When K3Bi2(PO4)3 (space group C2/c, monoclinic) is calculated with r2SCAN, the Pugh ratio (K/G) is 1.65, the longitudinal sound velocity is 4.57 km s⁻¹, the v_t is 2.65 km s⁻¹, the mean sound velocity v_m is 2.94 km s⁻¹, the Debye temperature θ_D is 361 K and the minimum phonon thermal conductivity is 0.93 W m⁻¹ K⁻¹.
We ran r2SCAN on Sc2Pd3Zn (space group P-3m1, trigonal) (remark: metallic, and in good metals electrons carry most of the heat) and found that its Pugh ratio (K/G) is 4.84, its longitudinal sound velocity is 4.53 km s⁻¹, its v_t is 1.82 km s⁻¹, its mean sound velocity v_m is 2.06 km s⁻¹, its Debye temperature θ_D is 242 K and its minimum phonon thermal conductivity is 0.70 W m⁻¹ K⁻¹.